Calculations on the (110) surface plane of Sn$_{5}$Pd$_{2}$La$_{4}$ in No. 12 (t$_{film}$ = 8.6 Å) with DFT-r2SCAN yield a surface formation energy of 1.1 J/m^2.
With DFT-HSE06, we obtain for In$_{3}$RhIr$_{2}$Ti$_{2}$Zr in No. 38 a ΔH$_{f}$ of -0.7 eV/atom.
Calculations on the (110) surface plane of ZnIr$_{2}$Sc$_{3}$ in No. 123 (t$_{film}$ = 6.7 Å) with DFT-HSE06 (remark: doubtful) yield a mean density of states in a window of roughly ±0.2 eV centred on E$_{F}$ of 0.564 states/eV per atom.
Calculations on the (110) surface plane of In$_{5}$YCa$_{4}$ in No. 123 (t$_{film}$ = 10.7 Å) with DFT (LDA) yield a calculated bandgap energy of 0.0 eV.